Calculated properties

aluminum (space group Fm-3m, cubic), (111) cleavage through a layer of interstitial B, B coverage 3.63 atoms nm⁻² or 1 per 4 primitive 1×1 cells, no net cell charge, cleavage through a 2.30 Å interlayer gap / PBEsol on rescaled r2SCAN geometries (remark: not checked against measurements) / relaxed ΔW_sep per B atom (bulk-to-surface E_seg, negative if embrittling): -0.05 eV / relative change in relaxed W_sep vs. the pure crystal: -1.6 % / relaxed cleavage energy (sum over both faces): 1.924 J/m²